First-principles data

a Hf5Ru3(001) slab [P4/mmm] was studied in RPBE (remark: on the second side of (001), C next to Hf and Ru, O to Hf), where its ΔE‡(CO* dissociation, RPBE) equals 0.14 eV and its CO dissociation TS energy (RPBE) equals -3.25 eV.